{"compound": "TiTaN2", "space_group": "I41/amd, no. 141", "system": "vacancy-mediated cadmium diffusion, ordered-alloy cell, substitutional defect at N as a complex with a N monovacancy", "method": "optB86b-vdW on r²SCAN geometries", "remark": "the same calculation in r2SCAN missed its lab check; diffusion in real samples may be far faster", "diffusion activation energy at the equilibrium vacancy concentration, N2 reference [eV]": 4.30}
{"compound": "niobium disilicide", "space_group": "P6222, no. 180", "system": "vacancy-mediated silver diffusion, substitutional on the Si site, paired with a Si vacancy, chemical potentials limited by the elemental phases or spontaneous vacancy formation, competing compounds neglected", "method": "DFT (r2SCAN)", "remark": "this method missed its lab check; diffusion in real samples may be far faster", "activation energy of diffusion with equilibrium vacancies, Nb-rich [eV]": 2.37, "activation energy of diffusion with equilibrium vacancies, Si-rich [eV]": 3.17}
{"compound": "nickel disilicide", "space_group": "Fm-3m, no. 225", "system": "vacancy-mediated iridium diffusion, substitutional on the Ni site, paired with a Ni vacancy, chemical potentials limited by the elemental phases or spontaneous vacancy formation, competing compounds neglected", "method": "PBEsol on r²SCAN geometries", "remark": "the same calculation in r2SCAN missed its lab check; an upper bound; diffusion in real samples may be far faster", "activation energy of diffusion with equilibrium vacancies, Ni-rich [eV]": 6.75, "activation energy of diffusion with equilibrium vacancies, Si-rich [eV]": 5.39}
{"compound": "ZrN", "space_group": "Fm-3m", "system": "Ir migration by the vacancy mechanism, on Zr's site, paired with a vacancy of Zr, rich limits set by the pure elements or spontaneous vacancies, ignoring other compounds", "method": "PBEsol on r²SCAN geometries", "remark": "the same calculation in r2SCAN missed its lab check; diffusion in real samples may be far faster", "activation energy of diffusion with equilibrium vacancies, Zr-rich [eV]": 5.50, "activation energy of diffusion with equilibrium vacancies, N-rich [eV]": 2.53}
{"compound": "molybdenum", "space_group": "Im-3m, no. 229", "system": "vacancy-mediated antimony diffusion, replacing molybdenum, with a molybdenum-site vacancy as its partner", "method": "PBEsol on r²SCAN geometries", "remark": "the same calculation in r2SCAN missed its lab check on differences between solutes", "Q with thermal equilibrium vacancies [eV]": 4.09, "activation energy for diffusion with a frozen-in vacancy concentration [eV]": 1.10}
{"compound": "niobium trialuminide", "space_group": "I4/mmm, no. 139", "system": "vacancy-mediated molybdenum diffusion, from Mo_Al plus V_Al, ground-state pair has Mo moved to the Nb sublattice, rich-limit chemical potentials from the elements or vanishing vacancy formation energy, competing compounds neglected", "method": "DFT (r2SCAN)", "remark": "this method missed its lab check; an upper bound; diffusion in real samples may be far faster", "activation energy of diffusion with equilibrium vacancies, Nb-rich [eV]": 2.54, "activation energy of diffusion with equilibrium vacancies, Al-rich [eV]": 3.18}
{"compound": "niobium monocarbide", "space_group": "Fm-3m, no. 225", "system": "vacancy-mediated platinum diffusion, substitutional on the C site, paired with a C vacancy, chemical potentials limited by the elemental phases or spontaneous vacancy formation, competing compounds neglected", "method": "optB86b-vdW on r²SCAN geometries", "remark": "the same calculation in r2SCAN missed its lab check; diffusion in real samples may be far faster", "activation energy of diffusion with equilibrium vacancies, Nb-rich [eV]": 3.09, "activation energy of diffusion with equilibrium vacancies, C-rich [eV]": 3.22}
{"compound": "TiSi2", "space_group": "Cmcm", "system": "Sn migration by the vacancy mechanism, on Si's site, paired with a vacancy of Si, axes a < c < b, rich limits set by the pure elements or spontaneous vacancies, ignoring other compounds", "method": "PBEsol on r²SCAN geometries", "remark": "the same calculation in r2SCAN missed its lab check; diffusion in real samples may be far faster", "activation energy of diffusion with equilibrium vacancies, Ti-rich [eV]": 0.54, "activation energy of diffusion with equilibrium vacancies, Si-rich [eV]": 1.55}
{"compound": "tantalum hemicarbide", "space_group": "P-3m1, no. 164", "system": "vacancy-mediated sodium diffusion, substitutional on the Ta site, paired with a Ta vacancy, chemical potentials limited by the elemental phases or spontaneous vacancy formation, competing compounds neglected", "method": "RPBE on r²SCAN geometries", "remark": "the same calculation in r2SCAN missed its lab check; diffusion in real samples may be far faster", "activation energy of diffusion with equilibrium vacancies, Ta-rich [eV]": 7.77, "activation energy of diffusion with equilibrium vacancies, C-rich [eV]": 6.77}
{"compound": "aluminum", "space_group": "Fm-3m, no. 225", "system": "vacancy-mediated cobalt diffusion, replacing aluminum, with an aluminum-site vacancy as its partner", "method": "DFT (r2SCAN)", "remark": "this method missed its lab check on differences between solutes", "Q with thermal equilibrium vacancies [eV]": 2.07, "activation energy for diffusion with a frozen-in vacancy concentration [eV]": 1.34}
{"compound": "molybdenum phosphide", "space_group": "P-6m2, no. 187", "system": "vacancy-mediated iron diffusion, substitutional on the P site, paired with a P vacancy, chemical potentials limited by the elemental phases or spontaneous vacancy formation, competing compounds neglected", "method": "optB86b-vdW on r²SCAN geometries", "remark": "the same calculation in r2SCAN missed its lab check; an upper bound; diffusion in real samples may be far faster", "activation energy of diffusion with equilibrium vacancies, Mo-rich [eV]": 3.57, "activation energy of diffusion with equilibrium vacancies, P-rich [eV]": 4.94}
{"compound": "titanium carbide", "space_group": "Fm-3m, no. 225", "system": "vacancy-mediated sodium diffusion, substitutional on the Ti site, paired with a Ti vacancy, chemical potentials limited by the elemental phases or spontaneous vacancy formation, competing compounds neglected", "method": "DFT (r2SCAN)", "remark": "this method missed its lab check; a lower path may be missing; diffusion in real samples may be far faster", "activation energy of diffusion with equilibrium vacancies, Ti-rich [eV]": 7.54, "activation energy of diffusion with equilibrium vacancies, C-rich [eV]": 6.74}
{"compound": "molybdenum monocarbide", "space_group": "P-6m2, no. 187", "system": "vacancy-mediated lithium diffusion, substitutional on the Mo site, paired with a Mo vacancy, chemical potentials limited by the elemental phases or spontaneous vacancy formation, competing compounds neglected", "method": "DFT (r2SCAN)", "remark": "this method missed its lab check; diffusion in real samples may be far faster", "activation energy of diffusion with equilibrium vacancies, Mo-rich [eV]": 7.92, "activation energy of diffusion with equilibrium vacancies, C-rich [eV]": 7.50}
{"compound": "zirconium carbide", "space_group": "Fm-3m, no. 225", "system": "vacancy-mediated gold diffusion, substitutional on the C site, paired with a C vacancy, chemical potentials limited by the elemental phases or spontaneous vacancy formation, competing compounds neglected", "method": "DFT (r2SCAN)", "remark": "this method missed its lab check; diffusion in real samples may be far faster", "activation energy of diffusion with equilibrium vacancies, Zr-rich [eV]": 3.42, "activation energy of diffusion with equilibrium vacancies, C-rich [eV]": 4.57}
{"compound": "molybdenum mononitride", "space_group": "Pnma, no. 62", "system": "vacancy-mediated platinum diffusion, substituting for Mo, with an Mo vacancy partner, cell setting b < c < a, rich conditions bounded by the elemental phases or by spontaneous vacancy formation, other compounds neglected", "method": "PBEsol on r²SCAN geometries", "remark": "the same calculation in r2SCAN missed its lab check; the perfect host can distort, which makes this less sure; a structure wasn't relaxed in its final electronic state; diffusion in real samples may be far faster", "activation energy of diffusion with equilibrium vacancies, Mo-rich [eV]": 3.50, "activation energy of diffusion with equilibrium vacancies, N-rich [eV]": 2.43}
{"compound": "ScAl", "space_group": "Pm-3m, no. 221", "system": "vacancy-mediated iron diffusion, substitutional on the Sc site, paired with a Sc vacancy, chemical potentials limited by the elemental phases or spontaneous vacancy formation, competing compounds neglected", "method": "DFT (r2SCAN)", "remark": "this method missed its lab check; may not be converged with the cell's size; diffusion in real samples may be far faster", "activation energy of diffusion with equilibrium vacancies, Sc-rich [eV]": 2.50, "activation energy of diffusion with equilibrium vacancies, Al-rich [eV]": 1.51}
{"compound": "Ni2Al3", "space_group": "P-3m1", "system": "Li migration by the vacancy mechanism, on Al's site, paired with a vacancy of Al, rich limits set by the pure elements or spontaneous vacancies, ignoring other compounds", "method": "DFT (r2SCAN)", "remark": "this method missed its lab check; an upper bound; diffusion in real samples may be far faster", "activation energy of diffusion with equilibrium vacancies, Ni-rich [eV]": 2.98, "activation energy of diffusion with equilibrium vacancies, Al-rich [eV]": 4.04}
{"compound": "Ru2Al3", "space_group": "I4/mmm", "system": "Pt migration by the vacancy mechanism, starting from Pt on Al's site and a vacancy of Al, whose lowest pair has Pt moved to Ru's site, rich limits set by the pure elements or spontaneous vacancies, ignoring other compounds", "method": "DFT (r2SCAN)", "remark": "this method missed its lab check; an upper bound; diffusion in real samples may be far faster", "activation energy of diffusion with equilibrium vacancies, Ru-rich [eV]": 2.76, "activation energy of diffusion with equilibrium vacancies, Al-rich [eV]": 4.04}
{"compound": "VN", "space_group": "P-6m2", "system": "Cd migration by the vacancy mechanism, on N's site, paired with a vacancy of N, rich limits set by the pure elements or spontaneous vacancies, ignoring other compounds", "method": "PBEsol on r²SCAN geometries", "remark": "the same calculation in r2SCAN missed its lab check; a structure wasn't relaxed in its final electronic state; an upper bound; diffusion in real samples may be far faster", "activation energy of diffusion with equilibrium vacancies, V-rich [eV]": 3.45, "activation energy of diffusion with equilibrium vacancies, N-rich [eV]": 6.20}